1. initially bare Mo(110), then modified (added Br: 1.2 per nm²), recoil ejection of Br from the surface, kick along the outward normal to the Br atom, which has 3 Br-Mo bonds to the surface and is outermost, 0.84 nm² cell at 0 K, one trajectory after a recoil of 4.379 eV: r²SCAN molecular dynamics bromine height increase Δh at 16.61 fs 0.53 Å, bromine height increase Δh at 35.69 fs 1.06 Å, bromine height increase Δh at 54.23 fs 1.50 Å, bromine height increase Δh at 80.84 fs 2.03 Å, bromine height increase Δh at 113.35 fs 2.56 Å, bromine height increase Δh at 149.35 fs 3.06 Å